Computed values

[ωB97X-D3(BJ)] gaseous RhH(CH2CHCH2)(CH3O)(CO)2: dipole moment μ = 2.94 D
[r²SCAN+rVV10] single Zr atom on unsupported 1H-phase MoSe2 monolayer with one Mo atom removed, at the transition state for passing through: perpendicular distance from the mid-plane of the sheet = 2.38 Å, q_Bader(Zr) = 1.77 e, m_Hirshfeld(Zr) = 0.12 μB, total spin moment of the cell = 2 μB, minimum Zr–Se distance = 2.44 Å, deformation energy, E_def, of the 2D sheet = 1.11 eV
[DFT-r2SCAN] α-aluminum oxide [R-3c, #167], germanium at the aluminum position complexed with germanium at the aluminum position, in its lowest form at each charge (remark: the pair may not be bound; its two charges lie on unlike sites or axes; not checked against measurements): (2+/0) defect level above the top of the valence band = 4.27 eV, ∂(ε(+2/0) − E_VBM)/∂P = 27 meV/GPa, d[E_C − ε(+2/0)]/dP = 23 meV/GPa
[optB88-vdW//rev-vdW-DF2] elementary step IrCl3* → IrCl2* + Cl* on CO-covered Ir(111) with 7.8 preadsorbed CO per nm², 1.03 nm² cell (remark: the same calculation in rev-vdW-DF2 missed its lab check on clean surfaces' barriers; the layer rearranges into a higher form than its reference, and a lower one may exist): intrinsic activation energy of the surface step, from the adsorbed reactant = 0.51 eV, transition-state energy relative to the gas-phase reactant = -2.78 eV, TS energy shift, covered minus clean surface, gas-referenced = 1.43 eV
[ωB97X-D3(BJ)] pre-reactive complex for gas-phase ligand exchange between WH(O)2Cl and BH3 to form WH2(O)2 and BH2Cl, singlet: Mayer bond index of the additional H–B bond joining the two reactants = 0.60, Hirshfeld group charge Q of the atoms originating from the first reactant = 0.07 e
[r²SCAN on r²SCAN+rVV10 geometries] hydroxylated anatase TiO2(001), with 4.7 terminal OH per nm², surface O atom (bonded to Ti, and to Zr of the adsorbate; accepting an H bond from O; 0.1 Å above the adsorbate-free surface's top heavy atom) beside reacted ZrCp(NMe2)3 (turned into C11H24N3Zr (with H from the slab, on O)), coverage 0.78 per nm² (remark: the real surface's full reconstruction is left out; other products may be lower): ground-state Bader charge of O = -1.14 e, Bader charge of O with the core hole (hole charge included) = -0.73 e
[HSE06 on r²SCAN geometries] amorphous In-Ga oxide (In:Ga = 1:5), O atom (bonded to 1 In and 2 Ga; 3.40 Å from the defect) at an O vacancy holding two H (charge +2; as one H on metal and a hydroxyl; the missing O was bonded to 3 Ga; nearest metals Ga at 1.9 Å, Ga at 1.9 Å, Ga at 3.1 Å, Ga at 3.8 Å and Ga at 3.9 Å) (remark: such values missed their lab check; a learned potential made the glass): ¹⁷O quadrupolar coupling constant C_Q = 6.72 MHz
[HSE06 ΔSCF on r²SCAN+rVV10 geometries] clean m-HfO2(001), C atom (in C4F4; bonded to 2 F and C, and to O of the surface) of reacted hexafluorobutadiene (split into C4F4 (on Hf and O) and 2 × F (on Hf)), coverage 0.95 per nm² (remark: its lab check passed, but had no case like this; the surface is metastable, as it has a lower form; other products may be lower; less sure, as electrons probably drifted into a level that the hole pulls down): E_B(C 1s) (adsorbate-free surface E_vac = 0, calibrated to one experimental line) = 296.92 eV
[rev-vdW-DF2] Pd_3/ZnO(10-10) (wurtzite, bare surface), unreacted with the surface (remark: the same calculation in r2SCAN+rVV10 missed its lab check): E(heaped or upright) − E(flat-lying) = 1.02 eV
[PBE0-D3(BJ)/SMD//B3LYP-D4] oxidation of the Si-Si bond in the silicon cluster model SiF3-SiH3 by aqueous H2O2/NH3, 3 further explicit waters, etchant at 1 mol/L, its parts already together, multistep oxidation (remark: this method missed its lab check; the change with temperature is unreliable; a deeper minimum may come first, from which it would be higher): decadic logarithm of the Eyring–Polanyi rate per bond in s⁻¹ at 80 °C with the pre-formed etchant complex at 1 mol dm⁻³ = 6.0
[DD-PBE0 on HSE06 geometries] m-zirconium dioxide, hafnium at the zirconium position complexed with aluminum at the zirconium position, charge 0, spin 1/2, about C1 symmetry, nucleus: Hf with 7 O at 2.04 to 2.27 Å, part of the defect, 5.68 Å from the atom with the most spin (remark: a lower, rearranged state exists; the isotropic part lacks core polarization): ¹⁷⁷Hf Fermi contact hyperfine interaction = -0.05 MHz, ¹⁷⁷Hf anisotropic hyperfine parameter b (A∥ = a + 2b) = 0.01 MHz
[PBEsol on r²SCAN geometries] vanadium nitride (VN) [P-6m2, #187], vacancy-assisted lithium migration, on V's site, paired with a vacancy of V, rich limits set by the pure elements or spontaneous vacancies, ignoring other compounds (remark: the same calculation in r2SCAN missed its lab check; a structure wasn't relaxed in its final electronic state; diffusion in real samples may be far faster): V-rich activation energy for diffusion via equilibrium vacancies = 6.54 eV, N-rich activation energy for diffusion via equilibrium vacancies = 3.78 eV
[PBEsol on HSE06 geometries] wurtzite aluminum nitride, germanium at the aluminum position complexed with calcium at the aluminum position, charge -1, spin 1/2, about C1 symmetry, nucleus: Al with 4 N at 1.88 to 1.90 Å, 5.15 Å from the atom with the most spin (remark: this charge is never the stable one; the isotropic part lacks core polarization): isotropic hyperfine parameter a for ²⁷Al = 16.8 MHz, ²⁷Al anisotropic hyperfine constant b (A∥ = a + 2b) = 0.40 MHz
[r²SCAN+rVV10//rev-vdW-DF2] PH2 adsorbed on Al/Cu-terminated θ-CuAl2 (101) slab (remark: the same calculation in rev-vdW-DF2 missed its lab check): formation energy (reference species: PH3(g), H2(g)) = -0.99 eV
[harmonic transition-state theory on r²SCAN+rVV10//rev-vdW-DF2] AlH(CH3)2* → AlH(CH3)* + CH3* over IrAl(110) terminated by Al and Ir, F precoverage 9.8 nm⁻², 1.02 nm² cell (remark: the same calculation in rev-vdW-DF2 missed its lab check on clean surfaces' barriers; the layer has a lower arrangement that the search missed; the saddle has no imaginary mode on a rigid slab; the surface itself rearranges; the layer rearranges into a higher form than its reference, and a lower one may exist; the search may have missed a lower arrangement of the layer; may include a further rebuilding of the surface): log10(reaction probability per collision from the gas) at 300 °C, site blocking by the layer ignored = 0.0
[optB88-vdW//rev-vdW-DF2] SiH2CH3 on Ru/Si-terminated CsCl-type RuSi(110) precovered with 14.4 Si atoms per square nanometre, 0.97 nm² cell (remark: the same calculation in rev-vdW-DF2 missed its lab check on clean surfaces; the surface itself rearranges): formation energy referenced to gas-phase CH4, SiH4 and H2 = -0.34 eV, adsorption energy penalty vs. the clean surface (positive = weaker binding) = 0.71 eV
[DFT-HSE06] BiSbTe3 [P2/m], vanadium (V, which isn't a vacancy) on Bi's site, an ordered alloy (remark: this charge state isn't settled): nearest-neighbour V–Te distance, charge state -1 = 2.88 Å, vanadium displacement from the lattice site in the -1 charge state = 0.24 Å
[r²SCAN+rVV10] Ge/W2N(001) (single adatom, clean surface, tetragonal β-Mo2N structure type) (remark: this method missed its lab check on barriers; the slab's magnetism may be an artefact; the surface is metastable, as it has a lower form): E_a for hopping along the fast-diffusion direction = 1.536 eV
[r²SCAN+rVV10] Ruddlesden-Popper Sr4Ti3O10 with 2 Zr for Ti in 2 formula units, lowest arrangement found, stress-free, space group P21/c (remark: not checked against measurements; the Ruddlesden-Popper cell can't hold tilts that may lower it): oxygen character of the valence-band-edge states = 0.96, Ti contribution to the conduction band minimum = 0.94
[optB88-vdW//rev-vdW-DF2] H* on Si-terminated NbSi2(10-12) pre-covered with 13.7 Si nm⁻², 1.53 nm² cell (remark: the same calculation in rev-vdW-DF2 missed its lab check on clean surfaces; the layer has a lower arrangement that the search missed): formation energy relative to H2(g) = -0.49 eV, adsorption energy penalty vs. the clean surface (positive = weaker binding) = -0.07 eV
[optB86b-vdW on r²SCAN geometries] ZrSi2 [Cmcm], Bi migration by the vacancy mechanism, on Si's site, paired with a vacancy of Si, axes c < a < b (remark: the same calculation in r2SCAN missed its lab check): diffusion activation energy at constant vacancy concentration = 0.52 eV
[r²SCAN with semicore states] amorphous In-Ga-Zn-O (In:Ga:Zn = 1:3:2), O atom (bonded to 1 In, 1 Ga and 2 Zn at 1.87 to 2.38 Å), defect-free, quenched sample 6 (remark: such values missed their lab check; a learned potential made the glass): ¹⁷O quadrupolar coupling constant C_Q = 4.29 MHz
[BEEF-vdW on rescaled rev-vdW-DF2 geometries] subsurface interstitial O under the Si-terminated C49-TiSi2(021) surface, axes a < c < b, the most weakly bound atom of an adsorbed layer of 9.8 O atoms/nm² (8 per cell), with the others left on the surface, most stable site 2.37 to 4.73 Å deep (remark: the same calculation in rev-vdW-DF2 missed its lab check on pure metals; the real surface would probably be partly covered by its own adatoms; the layer reconstructs the surface, and other reconstructions may be lower; a whole plane shifted sideways, so it may depend on the slab's size): relative energy vs. surface O = 2.36 eV
[rev-vdW-DF2] EtCpH adsorbed on Al-terminated NiAl(100), EtCpH: 1-ethylcyclopentadiene: d_min(C–Al), adsorbate C to surface Al = 2.03 Å, longest carbon-carbon bond length in the adsorbate = 1.57 Å
[DFT-r2SCAN] niobium nitride (NbN) [P-6m2, #187], vacancy-assisted nickel migration, on N's site, paired with a vacancy of N (remark: this method missed its lab check): diffusion activation energy at constant vacancy concentration = 2.01 eV
[r²SCAN with HSE06 band edges + a polaron self-interaction correction] MgAl2O4 spinel [Fd-3m], Be on Mg's site (remark: such peaks were too low in GaN): peak photon energy emitted if electron capture by the +1 charge state is radiative = 4.27 eV
[PBEsol ΔSCF on r²SCAN+rVV10 geometries] clean (110) surface of molybdenum, Si atom (bonded to 3 H, and to 3 Mo of the surface) of intact adsorbed SiH3, coverage 0.89 per nm² (remark: its lab check passed, but had no case like this; at best metastable, as a reacted form is lower): Si 2p3/2 core-level binding energy (CLBE, Fermi-level reference, aligned to one measured peak) = 99.78 eV
[r²SCAN+rVV10] (10-14) surface of CoCl2 with one extra CoCl2 unit, reaction Co* + Cl* + HNMe2(g) → Co(NMe2)* + HCl(g) at the added Co atom (originally bonded to 4 Cl), 1.49 nm² cell (remark: not checked against measurements): energy change on ligand uptake = 0.19 eV
[harmonic transition-state theory on r²SCAN+rVV10//rev-vdW-DF2] the reaction AlH3(N(CH3)3)* → AlH2(N(CH3)3)* + H* on Al-terminated γ-TiAl(110) precovered with 8.8 CH3 per nm², 1.37 nm² cell (remark: the same calculation in rev-vdW-DF2 missed its lab check on clean surfaces' barriers; the surface itself rearranges; the layer rearranges into a lower form than its reference; it may split as it lands; counts from the reactant's rearranged layer; the search may have missed a lower arrangement of the layer; may include a further rebuilding of the surface; the layer is metastable; the slab's lower magnetic state isn't used; may be too fast, as any rise to the separated fragments isn't counted): log10 of the forward rate constant in s⁻¹ at 200 °C = 4.5, log10 of the forward rate constant in s⁻¹ at 300 °C = 6.0, log10 of the forward rate constant in s⁻¹ at 400 °C = 7.1
[HSE06 on r²SCAN+rVV10 geometries] Sr-doped, O-deficient tetragonal HfO2 (P42/nmc) with Sr on 6.25% of cation sites and compensating vacancies on 3.12% of O sites, clamped to the polar phase's (111) plane at 0% biaxial strain, in its own lowest orientation, one quasi-random Hf30Sr2O62 cell (remark: not checked against measurements; the tetragonal cell is distorted, and is tetragonal only on average): calculated bandgap (counting any defect levels) = 5.88 eV
[r²SCAN-D4/SMD//B3LYP-D4] Al(NH2)2(NH3)–NHAl(NH2)2(NH3) + H2O (aqueous Al–N cleavage, AlN cluster model), 3 further explicit waters, in pure water, hydrolysis (remark: this method missed its lab check; includes the metal's uptake of water; the metal may hold too few waters; forms with a further bridge, which can be much lower, were left out): Gibbs free energy of the reactant complex relative to the separated reactants at 25 °C = -210.1 kJ/mol, ΔG_TS relative to the free reactants for Al–N bond scission at 25 °C = -176.6 kJ/mol, G(product complex) − G(separated reactants) at 25 °C = -227.3 kJ/mol
[rev-vdW-DF2] N2H4* dissociation to 2 NH2* on Ru(10-15) pre-covered with 8.9 O atoms/nm², 1.35 nm² cell (remark: the layer rearranges into a higher form than its reference, and a lower one may exist; the search may have missed a lower arrangement of the layer): N···N distance in the TS, breaking bond = 2.17 Å, magnitude of the imaginary frequency at the transition state in the rigid-slab approximation = 250 1/cm, net charge on the adsorbate at the saddle point (Bader partitioning) = -0.06 e, zero-point energy correction to the forward activation energy = -0.15 eV